[DFT-r2SCAN] CoSi2 (No. 225), Li atom occupying a Co lattice site (Li(Co)): net Bader charge of lithium = 0.78 e, μ(Li) = 0.0 μ_B, Ω_rel = 3.9 Å3, closest Li-Si contact = 2.38 Å